- BaTe2O6 [Cmcm], at 600 K: r²SCAN single-grain lattice thermal conductivity κ_l (a axis, 100 nm grain) 1.6 W/m·K, κ_L ∥ b (within one 100 nm grain) 0.46 W/m·K, c-axis κ_ph within one 100 nm crystallite 1.4 W/m·K